First-principles data

CrB-type zirconium monosilicide, Ti at infinite dilution by r²SCAN → E$_{sol}$(Ti_Zr) -1.31 eV, E$_{sol}$(Ti_Zr) at the solubility limit 0.27 eV, change in supercell volume on replacing one zirconium atom with titanium -5.1 Å^3